Compound	Symmetry	System	Functional	Remark	Result	measured
Al2Ti6O	#164	-	SevenNet-0 (machine-learned potential)	doubtful: the cell is unstable against strain in DFT	bulk modulus 134 GPa	-
ordered Ga0.5Al0.5P(11-20) surface	#166	film thickness 9.6 Å	HISS+SOC	-	electron affinity 4.09 eV	-
AlZn(1 0 0) surface	#129	film thickness 4.2 Å	r2SCAN meta-GGA	-	density of states within about 0.2 eV of the Fermi level 0.464 states/eV per atom	-
elemental gallium-III	#139	-	r2SCAN meta-GGA	-	lattice constant a 2.832 Å; lattice constant c 4.456 Å; density 6.478 g/cm³; mean distance to the nearest neighbour 2.832 Å; mean distance from Ga to its 12 nearest neighbours 2.941 Å	Ga (alpha (A11), Cmce): density = 5.91 g/cm³